DFT results

Crystal  Space group  Case  Functional  Result
TiS2  P-3m1  (0001) in-plane biaxial strain of +3%  optB88-vdW  lowest q = 0 optical phonon frequency ν_opt (minus sign if imaginary) 88.58 cm⁻¹
Ge2SSe  -  two-dimensional crystal, uniaxially strained in-plane by +2%, normal to a shortest lattice vector  HSE06@PBE  calculated band gap 1.42 eV